Simulation summary

[MACE-MPA-0 (machine-learned potential)] Al₁₂Mn (No. 204), +0.75% (001) biaxial strain: volume per atom = 15.9 Å^3/atom
[PBEsol+D3(BJ)] Sb3GaN4 (P3m1) (remark: doubtful: it includes the strain energy of another functional's geometry): E_form = 0.41 eV atom⁻¹
[MGGAC] Y₃PSb₂ (No. 164), +1.5% biaxial strain in (0001), no Poisson relaxation: calculated band gap Eg = 0.00 eV
[PET-OMAD-S (machine-learned potential)] Ag5Zn4Al (P4/mmm): incompressibility = 105 GPa